Computed values

With r²SCAN ΔSCF, we obtain for a Ti–Al defect pair (TiHf–AlZr) in ordered Hf₀.₅Zr₀.₅O₂ (Pc) (polar orthorhombic phase, Hf and Zr in alternate (001) planes, charge -1, atom: Ti with 7 O at 1.89 to 2.62 Å, part of the defect) (remark: such values missed their lab check, which had only other elements) a core-level Ti 2p binding-energy shift (relative to Ti on Hf's site at charge 0) of -0.39 eV, an initial-state part of the Ti 2p shift (relative to Ti on Hf's site at charge 0) of -0.49 eV and a final-state (screening) part of the Ti 2p shift (relative to Ti on Hf's site at charge 0) of 0.10 eV.
With HSE06 ΔSCF on r²SCAN geometries, we obtain for a Ti–Si defect pair (TiSi–SiC) in 4H-SiC (4H polytype, charge 0, on the C site with 4 Si at 1.89 Å and the Si site with 4 C at 1.88 to 1.89 Å, atom: Ti with 4 C at 1.99 to 2.33 Å and 4 Si at 2.35 to 2.64 Å, part of the defect) (remark: such values missed their lab check, which had only other elements) a core-level Ti 2p binding-energy shift (relative to Ti on Si's site at charge 0) of -0.92 eV.
With PBEsol ΔSCF on r²SCAN geometries, we obtain for Bi on Ti's site in anatase TiO2 (I41/amd) (charge -1, atom: Ti with 6 O at 1.91 to 2.01 Å, 3.2 Å from the defect) (remark: such values missed their lab check, which had only other elements) a core-level Ti 2p binding-energy shift (relative to the perfect crystal) of -0.49 eV.
Calculations on a Ti atom (bonded to 3 N at 2.07 to 2.11 Å and 1 O at 2.15 Å; 4.1 Å from the defect's centre; in the electrode's outer plane that the polarization points away from) at F on O's site (1.4 Å outside the electrode's outer plane that the polarization points away from) in a stack of Hf₀.₅Zr₀.₅O₂ (orthorhombic) between TiN(111) contacts with r²SCAN ΔSCF (remark: atoms' shifts narrowly missed their lab check; one small model of the interface; atoms move off their sites; the stack's own moments are left out) yield a core-level Ti 2p binding-energy shift (relative to the same atom without the defect) of -0.18 eV.
Calculations on a Ti atom (bonded to 4 O at 1.75 to 2.09 Å and 2 N at 2.13 to 2.27 Å; bonded to the added O; 1.2 Å outside the electrode's outer plane) at interstitial O (2.5 Å into the monoclinic ZrO2(010) from the electrode's outer plane) in a stack of MIM structure with a monoclinic ZrO₂(010) dielectric, TiN(001) electrodes and 5.5 × 10¹⁴ cm⁻² of excess O with r²SCAN ΔSCF (remark: atoms' shifts narrowly missed their lab check; one small model of the interface; includes a wider rearrangement of the stack; atoms move off their sites) yield a core-level Ti 2p binding-energy shift (relative to the same atom without the defect) of 0.40 eV.
Calculations on Si on Zr's site next to Ti on Zr's site in monoclinic ZrO2 (P21/c) (charge 0, atom: Ti with 7 O at 1.87 to 2.38 Å and 1 Si at 2.87 Å, part of the defect) with PBEsol ΔSCF on r²SCAN geometries (remark: such values missed their lab check, which had only other elements) yield a core-level Ti 2p binding-energy shift (relative to Ti on Zr's site at charge 0) of 0.03 eV.
Calculations on a Ti–Ga defect pair (TiIn–GaIn) in c-In₂O₃ (charge +1, on the In site with 6 O at 2.13 to 2.23 Å, atom: Ti with 6 O at 1.86 to 2.17 Å, part of the defect) with r²SCAN ΔSCF (remark: such values missed their lab check, which had only other elements) yield a core-level Ti 2p binding-energy shift (relative to Ti on In's site at charge +1) of -0.15 eV, an initial-state part of the Ti 2p shift (relative to Ti on In's site at charge +1) of -0.21 eV and a final-state (screening) part of the Ti 2p shift (relative to Ti on In's site at charge +1) of 0.06 eV.